| formula | system | method | remark | net Bader charge on the adsorbate [e] | vacuum level shift on adsorption [eV] |
|---|---|---|---|---|---|
| tBuCOOH adsorbed on amorphous Al2O3 with 7.2 OH per nm² | coverage 0.90 per nm², intact | r2SCAN+rVV10 | one small patch, and a learned potential made the glass; the surface is metastable, as it has a lower form | -0.05 | -0.62 |